Computed values

According to DFT-LDA, a Ge-on-P substitution (site 1 of 3) in AlAs$_{2}$B$_{4}$P$_{3}$ [R3m] (1 out of 12) (remark: doubtful: it includes the strain energy of another functional's geometry) has a substitution energy E$_{sub}$ of 1.4 eV.
At the DFT-LDA level, the (110) surface of FeNi2 [I4/mmm] (8.7 Å film) shows a net magnetization of 1.3 Bohr magnetons per atom.
At the HSE06 hybrid DFT level, a Cu-on-Zn substitution in Hf$_{3}$Pd$_{3}$Zn$_{2}$ [P6$_{3}$/mcm] (1 out of 8) (remark: doubtful: the average over energy may be far from the value at the Fermi level itself, and can even change the other way) shows a density of states N(E) averaged over approximately E$_{F}$ ± 0.4 eV of 0.522 states/eV per atom.
At the DFT (PBEsol) level, Ga$_{3}$La (001) [C2/m] (6.9-Å-thick slab) shows a γ$_{surf}$ of 1.1 J/m2.
According to HSE12s, AuIn$_{5}$Sc [P4/mmm] has a density of states N(E) averaged over approximately E$_{F}$ ± 0.4 eV of 0.380 states/eV per atom.
According to r2SCAN meta-GGA, a N-on-Te substitution (12-fold site) in Pd$_{20}$Te$_{7}$ [R$\bar{3}$] (1 out of 7) (remark: doubtful) has a substitution energy E$_{sub}$ of 4.2 eV.
According to r²SCAN+rVV10, MoReS$_{8}$VW [Cm] (remark: doubtful: it includes the strain energy of another functional's geometry) has a W$_{2}$VReS$_{8}$–Mo$_{2}$VReS$_{8}$ mixing energy (Imm2 endmembers as reference) of -1.077 meV atom⁻¹.
At the HSE06 hybrid DFT level, Cd3ZnSTe3 [R3m] shows a theoretical widest gap in the density of states around E$_{F}$ of 1.137 eV and a theoretical energy gap between occupied and unoccupied states of 1.137 eV.